DFT results

2H-aluminium nitride, Ga–vacancy complex (GaAl–VAl), spin-polarized, total moment 3 μB at charge state 0 and 2 μB at charge state -1 by HISS (remark: such values missed their lab check) => ΔE$_{rel}$ at q = 0, initial geometry q = -1 0.81 eV, dimensionless Huang–Rhys coupling constant S for the defect relaxing in charge state 0 from its charge -1 geometry 12, ħω_eff, charge state q = 0, along the 0/-1 configuration coordinate 58 meV, ΔE$_{rel}$ at q = -1, initial geometry q = 0 0.84 eV, dimensionless Huang–Rhys coupling constant S for the defect relaxing in charge state -1 from its charge 0 geometry 12, ħω_eff, charge state q = -1, along the 0/-1 configuration coordinate 61 meV
splitting of the silicon model compound Si(OH)$_{3}$-Si(SiH$_{3}$)$_{3}$ at the Si-Si bond by HF in water, 3 added explicit waters, c(etchant) = 1 mol/L, along the associative path by PBE0-D3(BJ)/SMD//B3LYP-D4 (remark: this method missed its lab check; in ωB97M-V/SMD it lies below a neighboring minimum, so is no barrier from that side) => free energy of the third activated complex (H transfer) relative to the sum of the individual reactant free energies at 25 °C 26.8 kJ/mol
the reaction Ru(chd)(CO)3* + O* → Ru(chd)(CO)2* + CO2* on Ru(10-15) precovered with 5.9 O per nm², 1.69 nm² cell, chd: 1,3-cyclohexadiene by optB88-vdW//rev-vdW-DF2 (remark: the same calculation in rev-vdW-DF2 missed its lab check on clean surfaces' barriers; a ligand is bound by another atom than usual; the layer rearranges into a higher form than its reference, and a lower one may exist; an adsorbed state may be short-lived; the barrier may be far too high, as the path may not begin at the reactant's lowest pose; the search may have missed a lower arrangement of the layer) => transition-state energy relative to the separately adsorbed reactants 1.51 eV
hafnium zirconate (No. 7), substitutional Y on the Zr site (YZr), polar orthorhombic phase, Hf and Zr in alternate (001) planes, charge 0, spin 1/2, about C1 symmetry, nucleus: Zr with 7 O at 1.98 to 2.27 Å, 3.12 Å from the atom with the most spin by DD-PBE0 on HSE06 geometries (remark: a lower, rearranged state exists; the isotropic part lacks core polarization) => ⁹¹Zr dipolar hyperfine term T (A∥ = a$_{iso}$ + 2T) -0.30 MHz
HfF$_{4}$($\bar{1}$11), reaction Hf* + F* + CH4(g) → Hf(CH3)* + HF(g) at a top Hf atom (originally bonded to 6 F), cell area 1.78 nm² by HSE06-D3(BJ)//r²SCAN+rVV10 (remark: not checked against measurements) => ligand uptake energy (negative = exothermic) 2.27 eV
amorphous In-Zn oxide (In:Zn = 2:1), In atom (bonded to 5 O; 2.61 Å from the defect) at interstitial H (charge +1; as a hydroxyl; nearest metals In at 2.6 Å, In at 2.7 Å, In at 2.7 Å, Zn at 2.8 Å and In at 2.9 Å) by LAK on r²SCAN geometries (remark: such values missed their lab check, which had only other elements; a learned potential made the glass; includes a lasting rearrangement of the glass) => ¹¹⁵In quadrupole coupling C_Q (eQV_zz/h) 147 MHz
bare β-Si3N4(0001), O atom (bonded to C and Si, and to Si of the surface; O-C 1.49 Å, O-Si 1.85 Å, O-surface Si 1.75 Å) of intact adsorbed Si(OEt)4, coverage 0.67 per nm² by r²SCAN+rVV10 (remark: the surface is metastable, as it has a lower form; partly dissociated, with a bond stretched by over 18%) => Δz above the uppermost heavy atom of the adsorbate-free surface 1.1 angstrom
4H-SiC (P63mc), Sc on Si's site next to vanadium (V, which isn't a vacancy) on Si's site, on the quasi-cubic site of Si and the quasi-cubic site of Si, net spin 1 μB at charge +1 and 0 μB at charge 0, in a metastable form at charge 0 by r2SCAN meta-GGA (remark: one charge would lose its carrier to a band; such energies were too low in their lab check) => classical (Franck-Condon) emission energy for radiative electron capture at charge +1 2.43 eV, vertical excitation energy from the VBM to the defect level, initial charge state +1 0.18 eV